Simulation summary

Ti₃WPd₂ [Cmmm], at a pressure of 4.5 GPa
functional: DFT-PBEsol
density of states within about 0.2 eV of the Fermi level: 0.920 states/eV per atom